DFT results

HSE06 on r2SCAN geometries run on non-crystalline InGaZnO4, Zn atom (bonded to 4 O; 2.74 Å from the defect) at an O vacancy (charge +2; the missing O was bonded to 1 In and 3 Zn; nearest metals Zn at 2.0 Å, In at 2.2 Å, Zn at 2.4 Å, Zn at 2.7 Å and Zn at 3.3 Å) (remark: such values missed their lab check; a learned potential made the glass; includes a lasting rearrangement of the glass) finished: ⁶⁷Zn C_Q = -17.7 MHz